(111) Mn₃Ge surface (Pm3̄m), 8.3-Å-thick slab by DFT (PBE) (remark: doubtful: it includes the strain energy of another functional's geometry) → γ_surf 1.91 J/m²
Ti2PtNiSi2 (Pmn21) by AM05 (remark: doubtful: the average over energy may be far from the value at the Fermi level itself, and can even change the other way) → N(E) within ~0.4 eV of EF 0.494 states/eV per atom